## BiSrLi(100) slab (#62), thickness t = 4.0 Å
HSE results
remark: doubtful: the cells may differ in a second way, such as a distortion that only some of them made, so their differences needn't come from the stated change
calculated bandgap energy: 1.22 eV

## Zr4C3P (#166), neutral V_{Zr} defect (3-fold site), supercell of 32 atoms
GGA-PBEsol results
average DOS within approximately ±0.4 eV of the Fermi level: 0.281 states/eV per atom

## Rh3Mn2Sb (#164)
MACE-MPA-0 (machine-learned potential) results
C44: 42.91 GPa
polycrystalline Poisson's ratio ν (Hill average): 0.379
longitudinal sound velocity vl (polycrystalline): 5.134 km s⁻¹
transverse wave speed cT in a polycrystalline solid: 2.268 km s⁻¹
Debye temperature (elastic): 307.4 K

## Ruddlesden-Popper ZrBa2O4(100) slab, thickness t = 10.4 Å
r²SCAN results
specific surface energy: 0.98 J/m^2

## ordered YTe0.5S0.5(11-20) slab (#160), thickness t = 4.0 Å
GGA-PBEsol results
average DOS within approximately ±0.2 eV of the Fermi level: 0.904 states/eV per atom

## OsRu2Zn3F18 (#143)
GGA-PBEsol results
magnetic moment: 0.25 Bohr magnetons per atom

## BiCa2Sb(11-20) slab (#160), thickness t = 9.8 Å
HSE results
calculated minimum direct energy gap: 0.254 eV

## gray tin (tin), Mg_{Sn} defect, 1/32 substitution
GGA-PBEsol results
remark: doubtful
average DOS within approximately ±0.4 eV of the Fermi level: 0.268 states/eV per atom